Simulation summary

formula; symmetry; case; functional; volume [Å³/atom]
MnLu2SrF10; I4/mmm, #139; -; PBE+U; 13
VTiN2; Pmm2, #25; (010) biaxial strain, ε = -1%; LDA; 9